Within r2SCAN+rVV10, a reorganized amorphous HfO2 surface with fluorine after HF adsorption to a coverage of 6.7 nm⁻² (1.20 nm² surface cell) (remark: a rebuilt layer, which a real surface needn't reach; from a provisional projection; one patch of a glass that a learned potential made) is found to have a mean ICOHP before surface modification of the Hf–F and Hf–O backbonds that stay unbroken (surface Hf that binds 1 of the added F atoms) of -4.50 eV and an ICOHP averaged over the intact back bonds from surface Hf carrying 1 added F to its F and O neighbors, after modification of -4.64 eV.

Within PBE0-D3(BJ)//ωB97X-D3(BJ), the gas-phase dissociative electron attachment e⁻ + Ta(O)Me2 → TaMe2⁻ + O (remark: not checked against measurements; a ground state's spin is unsure) is found to have a thermochemical onset at 0 K of 7.76 eV.

Within ωB97X-D3(BJ), gaseous ScI⁻ (doublet, anion of: scandium monoiodide) is found to have a zero-point vibrational energy (ZPVE) of 0.012 eV and a harm. freq. of 198 cm-1.

Within ωB97X-D3(BJ), gaseous SiCl3(OMe) (name: trichloro(methoxy)silane) is found to have a net atomic charge of silicon in the Hirshfeld scheme of 0.41 e, an algebraically smallest Hirshfeld charge of an individual chlorine atom of -0.10 e, a highest Hirshfeld charge on any Cl atom of -0.09 e and a methoxo ligand charge (Hirshfeld) of -0.12 e.

Within r2SCAN+rVV10//rev-vdW-DF2, SiH2OC(CH3)(CHC(CH3)(O)) adsorption on Si-terminated CoSi2(111) (remark: the same calculation in rev-vdW-DF2 missed its lab check) is found to have an E_f (vs. CH4(g), H2O(g), SiH4(g), H2(g)) of 3.39 eV.

Within HSE06, B on Si's site next to F on O's site in α-quartz SiO2 in P3221 (charge -1, spin 1/2, about C1 symmetry, nucleus: O with 2 Si at 1.61 Å, 3.62 Å from the atom with the most spin) (remark: this charge is never the stable one) is found to have an oxygen-17 hyperfine interaction tensor eigenvalue closest to zero of -3.95 MHz, a ¹⁷O A-tensor eigenvalue of intermediate magnitude of -3.98 MHz, a principal component of A(¹⁷O) with the largest absolute value of -5.91 MHz and a core spin-polarisation contribution to A_iso(¹⁷O) of 0.26 MHz.

the reaction between adsorbed H2O and one oxygen adatom forming 2 surface-bound OH species on the (0001) face of cobalt was studied in harmonic transition-state theory on r2SCAN+rVV10//rev-vdW-DF2 (remark: the same calculation in rev-vdW-DF2 missed its lab check on barriers; a lower minimum lies just before the saddle), where its log10 k_fwd (s⁻¹ per site, unit coverages) at 200 °C equals 11.8, its log10 k_fwd (s⁻¹ per site, unit coverages) at 300 °C equals 11.9 and its log10 k_fwd (s⁻¹ per site, unit coverages) at 400 °C equals 11.9.

Within rev-vdW-DF2, the reaction AlHI* → AlI* + H* on Al/Ir-terminated IrAl(110) (remark: this method puts whole depositions too far uphill; a bond is so stretched that an adsorbate may be little more than its pieces) is found to have a reaction energy for separately adsorbed reactants and products of -0.14 eV.